We ran OFR2 on Nb2Pt2GeSi (Pmc21) and found that its DOS within ~0.4 eV of E_F is 0.566 states/eV per atom.
We ran DFT-LDA on In6PSb5 (Pmmm) and found that its DOS within ~0.4 eV of E_F is 0.534 states/eV per atom.
When orthorhombic Co5FePt6 (Immm) is calculated with r2SCAN meta-GGA, the DOS within ~0.4 eV of E_F is 0.823 states/eV per atom, the electron spin polarization in an energy window around E_F is -67.45 % and the maximum local spin moment is 3.295 Bohr magnetons.
We ran AM05 on monoclinic AsSSc4SeTe (P2/m) and found that its DOS within ~0.4 eV of E_F is 0.477 states/eV per atom.
When monoclinic As2Sb2Te3 (Pm) (at 3 GPa) is calculated with rev-vdW-DF2, the DOS within ~0.4 eV of E_F is 0.209 states/eV per atom.
When HfSn3S6Te2 (P3m1) is calculated with DFT-LDA, the DOS within ~0.4 eV of E_F is 0.218 states/eV per atom.
When monoclinic AgAuS8V4 (Cm) is calculated with HLE17, the DOS within ~0.4 eV of E_F is 0.646 states/eV per atom.
We ran r2SCAN+rVV10 on tetragonal CdO4Sn3 (P4mm) (with the lattice vectors of MgSn3O4) and found that its DOS within ~0.4 eV of E_F is 0.131 states/eV per atom.
When W5Se6Te4 (P-3m1) (on the lattice of Pt5Se6Te4) is calculated with HSE06 hybrid DFT, the DOS within ~0.4 eV of E_F is 0.574 states/eV per atom.
We ran MS0 on tetragonal lithium iron(III) oxide (I41/amd) (↑↓↑↓ spin order) (remark: doubtful: the cells may be in different spin or electronic states, so their differences needn't come from the stated change) and found that its DOS within ~0.4 eV of E_F is 0.210 states/eV per atom, its maximum local spin moment is 2.771 Bohr magnetons and its energy referenced to the calculation started from parallel spins is -280.6 meV per Fe atom. Experimentally, LiFeO2 (tetragonal, I41/amd) has an ordered moment of 4.5 μB (for Fe, 77 K).
When cubic O4Ti2Zn (Fd-3m) is calculated with DFT (PBEsol), the DOS within ~0.4 eV of E_F is 0.546 states/eV per atom.
We ran r2SCAN meta-GGA on orthorhombic ordered Sr0.5Ca0.5Se2 (Cmmm) and found that its DOS within ~0.4 eV of E_F is 0.334 states/eV per atom.
We ran HSE06 hybrid DFT on D024 TiPt3 (P63/mmc) (+3.38% shear strain between [0001] and [11-20]) and found that its DOS within ~0.4 eV of E_F is 0.240 states/eV per atom.
When orthorhombic ReS8TiV2 (Pmm2) (ordered Pmm2 structure with 0% unlike-atom pairs) is calculated with rVV10, the DOS within ~0.4 eV of E_F is 0.378 states/eV per atom, the electron spin polarization in an energy window around E_F is -24.07 %, the maximum local spin moment is 0.831 Bohr magnetons and the E − E(Pmm2 order, 57% unlike pairs) is 5.425 meV atom⁻¹.
We ran DFT-LDA on cubic Co4CuSe8 (F-43m) (+0.5% (111) biaxial strain) and found that its DOS within ~0.4 eV of E_F is 0.647 states/eV per atom.
When orthorhombic Co3Mn2Si (Cmmm) (+3% (001) biaxial strain) is calculated with DFT (PBEsol), the DOS within ~0.4 eV of E_F is 0.650 states/eV per atom, the electron spin polarization in an energy window around E_F is 60.19 %, the maximum local spin moment is 2.942 Bohr magnetons, the ΔE vs. the undeformed cell is 18.90 meV atom⁻¹ and the average in-plane stress (σ_xx + σ_yy)/2 (tensile > 0) is 9.018 GPa.
When orthorhombic Ga2MnO8Sb (Cmmm) is calculated with DFT (PBEsol), the DOS within ~0.4 eV of E_F is 0.261 states/eV per atom, the electron spin polarization in an energy window around E_F is 72.79 % and the maximum local spin moment is 1.966 Bohr magnetons.
We ran vdW-DF-cx on monoclinic CdSn2Te3 (C2/c) and found that its DOS within ~0.4 eV of E_F is 0.179 states/eV per atom.
When tetragonal AuBi8Rh2Zn (I4/mmm) is calculated with rev-vdW-DF2, the DOS within ~0.4 eV of E_F is 0.353 states/eV per atom.
We ran HSE06 hybrid DFT on trigonal Pb13SiSn2 (P3m1) and found that its DOS within ~0.4 eV of E_F is 0.220 states/eV per atom.
When Au3CoSn3 (R-3) is calculated with DFT (PBEsol), the DOS within ~0.4 eV of E_F is 0.551 states/eV per atom, the electron spin polarization in an energy window around E_F is -29.60 % and the maximum local spin moment is 1.275 Bohr magnetons.
When TaCu2 (Fmmm) is calculated with mBEEF, the DOS within ~0.4 eV of E_F is 0.725 states/eV per atom.
When monoclinic Au7Ga2In2 (C2/m) (-1.5% (001) biaxial strain) is calculated with optB88-vdW, the DOS within ~0.4 eV of E_F is 0.300 states/eV per atom.
When triclinic NiRhTa5V (P1) is calculated with DFT-LDA, the DOS within ~0.4 eV of E_F is 0.892 states/eV per atom.
When rhombohedral GaMg2O8Ti3 (R-3m) is calculated with optPBE-vdW, the DOS within ~0.4 eV of E_F is 0.460 states/eV per atom, the electron spin polarization in an energy window around E_F is 43.86 % and the maximum local spin moment is 0.740 Bohr magnetons.
When orthorhombic GePbPt10 (Pmmm) (with the lattice vectors of Pt10SnPb) is calculated with r2SCAN meta-GGA, the DOS within ~0.4 eV of E_F is 0.798 states/eV per atom, the G_H is 34.37 GPa, the polycrystalline Young's modulus (Hill) is 97.40 GPa, the Poisson's ratio ν_H in the Hill approximation is 0.417, the isotropic aggregate V_P is 3.560 km/s and the transverse acoustic velocity v_T in polycrystalline form is 1.345 km/s.
When monoclinic GaO4Os (P21/c) (+1% (100) biaxial strain) is calculated with v2-sregTM, the DOS within ~0.4 eV of E_F is 0.551 states/eV per atom.
When orthorhombic CoRhSiTi (Cmmm) (+2% biaxial strain parallel to (001), zero out-of-plane strain) is calculated with DFT (PBEsol), the DOS within ~0.4 eV of E_F is 0.662 states/eV per atom, the ΔE vs. the undeformed cell is 15.68 meV atom⁻¹ and the average in-plane stress (σ_xx + σ_yy)/2 (tensile > 0) is 9.983 GPa.
We ran DFT (PBEsol) on tetragonal Ni3RuY4 (I4/mmm) and found that its DOS within ~0.4 eV of E_F is 0.607 states/eV per atom.
When trigonal C2SiTa (P3m1) is calculated with DFT-LDA, the DOS within ~0.4 eV of E_F is 0.342 states/eV per atom.
We ran optB88-vdW on V3MnGa2C2 (P3m1) and found that its DOS within ~0.4 eV of E_F is 0.619 states/eV per atom, its electron spin polarization in an energy window around E_F is 3.58 % and its maximum local spin moment is 2.300 Bohr magnetons.
When monoclinic B8MnV5 (C2) (-1.5% biaxial strain parallel to (100), zero out-of-plane strain) is calculated with r2SCAN meta-GGA, the DOS within ~0.4 eV of E_F is 0.352 states/eV per atom and the electron spin polarization in an energy window around E_F is 3.71 %.